DFT results

Compound, Space group, Theory, a-axis lattice constant [Å], Lattice parameter b [Å], Lattice parameter c [Å]
Al14GeP12As3, Cm, DFT (PBE), 6.829, 11.83, 16.14